DFT results

compound; symmetry; system; method; remark; result
ordered BeS0.5Se0.5; P-4m2; P at the S position, 1-in-16 replacement; r²SCAN+D4; -; "cell spin magnetic moment 1 Bohr magnetons; maximum local spin moment 0.292 Bohr magnetons"
K2MnI3Cl3; Fmm2; -; HSE; -; atomic volume 34 Å3/atom
NiGaSn2O6; R3; -; HSE12; -; calculated bandgap energy 0.0 eV
Pd2Ag7; P-31m; Mg at the Ag position (next to 10 Ag and 2 Pd), 1-in-21 replacement; r²SCAN; -; substitution energy E_sub -0.6 eV
SrMgCu2Ga2; C2/m; Ca at the Mg position, 1-in-4 replacement; r²SCAN; -; density of states N(E) averaged over approximately EF ± 0.4 eV 0.406 states/eV per atom
BaIr2; P4_332; Cu at the Ir position, 1-in-16 replacement; r²SCAN+SOC; -; density of states N(E) averaged over approximately EF ± 0.4 eV 0.580 states/eV per atom
BaFeAl3; Pm-3m; Os at the Fe position, 1-in-7 replacement; HSE; -; density of states N(E) averaged over approximately EF ± 0.4 eV 0.289 states/eV per atom
SrIrRhO6; P312; neutral Sr self-interstitial, 27-atom supercell, referenced to the pure elements; GGA-PBEsol; doubtful; formation energy E_f -2.7 eV